Computed values

Compound	Symmetry	Case	Theory	Ionization energy [eV]
orthorhombic BaMgF4	Cmcm, No. 63	(010) surface plane, 21.6-Å-thick slab	LDA	8.51
Cs2PdTeO6	P-3m1	(11-20) surface, 6.4 Å film	HSE12s	7.16
orthorhombic Ga5P3As2	Imm2, No. 44	(100) surface plane, 7.8-Å-thick slab	BLYP	4.95
K2SCl4Br2	I4/m	(101) surface, 22.7 Å film	HSEsol	6.68